First-principles data

the (110) In3Te surface [P4/mmm, #123] (8.3 Å film) was studied in r2SCAN, where its work function equals 4.30 eV. Within PBEsol, a 2D slab of Ga2SSe is found to have an ionization potential of 6.02 eV.